1. Ga2Al3Sb5 (Imm2), (100) surface, 6.5 Å film: SCAN valence band maximum below the vacuum level 4.97 eV